Calculations on Mn3InGaAl in Pm, monoclinic with BEEF-vdW (remark: doubtful: it includes the strain energy of another functional's geometry) yield an excess enthalpy over a mechanical mixture of Cmmm Mn3Ga2Al and Cmmm Mn3In2Al of 27.86 meV per atom.